Simulation summary

At the r²SCAN ΔSCF on r²SCAN+rVV10 geometries level, a surface Ta atom (bonded to 10 Ta, and to O of the adsorbate; 0.1 Å above the adsorbate-free surface's top heavy atom; one of 2 alike) beside intact adsorbed EtOH on pristine tantalum (110) substrate (coverage 0.81 per nm²) (remark: at best metastable, as a reacted form is lower) shows a Ta 4f7/2 binding energy (referenced to the Fermi level, calibrated to one measured line) of 22.08 eV, a ΔBE(Ta 4f7/2) vs. the substrate peak of 0.52 eV, an initial-state component of the Ta 4f7/2 binding energy shift with respect to the substrate line of 0.65 eV and a final-state term of ΔE_B(Ta 4f7/2) relative to the substrate peak of -0.13 eV.